First-principles data

With HSE06, we obtain for In2Al2NP3 (space group Pmm2) (-3% uniaxial strain along [010]) an a-axis length of 3.877 angstrom, a lattice constant b of 7.432 angstrom, a c-axis lattice parameter of 5.440 angstrom, a density of 4.137 g/cm3, a ⟨dNN⟩ of 2.195 angstrom and a minimum first-shell coordination distance d_min of P of 2.356 angstrom.
With r²SCAN, we obtain for Sr2HgGe (space group I4/mmm) an a-axis length of 5.534 angstrom, a c-axis lattice parameter of 7.752 angstrom, a density of 6.274 g/cm3, a ⟨dNN⟩ of 3.378 angstrom and a mean bond length at the Sr site for 8-fold coordination of 3.378 angstrom.